| formula | space group | case | method | result |
|---|---|---|---|---|
| C₂₈H₂₈Br₂Cd₂N₄O₁₀ | #2 | (1 0 1) face, terminated by O over H | r²SCAN+rVV10 | displacement of surface oxygen atoms away from the middle of the slab -0.01 Å |
| FeB-type HfSi | - | (0 0 1) face, terminated by HfSi over HfSi | r²SCAN | displacement of surface silicon atoms away from the middle of the slab 0.03 Å; displacement of surface hafnium atoms away from the middle of the slab -0.16 Å |
| Ni₃P₂ | #12 | (0 0 1) face, terminated by NiP over Ni | r²SCAN | displacement of surface nickel atoms away from the middle of the slab -0.26 Å; displacement of surface phosphorus atoms away from the middle of the slab 0.06 Å |
| B4 MgSe | - | (21-30) face, terminated by MgSe over MgSe | r²SCAN+rVV10 | displacement of surface magnesium atoms away from the middle of the slab -0.49 Å; displacement of surface selenium atoms away from the middle of the slab 0.14 Å |
| Sr3Sn2O7 | I4/mmm | (100) surface, ending in Sr3Sn2O7 over Sr3Sn2O7 | r²SCAN | displacement of surface strontium atoms away from the middle of the slab -0.25 Å; displacement of surface tin atoms away from the middle of the slab -0.04 Å |
| Zr₃Sr₅F₂₂ | #18 | (0 1 0) face, terminated by F (out of 4 F) over SrZrF, 3 F (out of 4 F), 5 F, F, Sr₃Zr, F, 5 F, 4 F, SrZrF, SrZrF, 4 F and 5 F | r²SCAN | displacement of surface fluorine atoms away from the middle of the slab 0.40 Å |
| AlYS₃ | #62 | (1 0 0) face, terminated by 2 S over Y | r²SCAN | displacement of surface sulfur atoms away from the middle of the slab -0.10 Å |
| Ba2RuH6 | Fm-3m | (331) surface, ending in 2 H over BaH | r²SCAN | displacement of surface hydrogen atoms away from the middle of the slab -0.17 Å |
| cubic BAs | - | (1 1 0) face, terminated by BAs over BAs | r²SCAN | displacement of surface boron atoms away from the middle of the slab -0.37 Å; displacement of surface arsenic atoms away from the middle of the slab 0.17 Å |
| MnBiS₂Cl | #62 | (1 0 0) face, terminated by a half-occupied layer of S over Bi | r²SCAN | displacement of surface sulfur atoms away from the middle of the slab 0.07 Å |
| Co₁₃Fe₂ | #2 | (0 2 -3) face, terminated by Co13Fe2 over Co13Fe2 | r²SCAN | displacement of surface iron atoms away from the middle of the slab 0.07 Å; displacement of surface cobalt atoms away from the middle of the slab -0.06 Å |
| MoTa₄C₄ | #87 | (0 0 1) face, terminated by MoTa4C4 over MoTa4C4 | r²SCAN | displacement of surface tantalum atoms away from the middle of the slab -0.12 Å; displacement of surface molybdenum atoms away from the middle of the slab -0.15 Å; displacement of surface carbon atoms away from the middle of the slab 0.08 Å |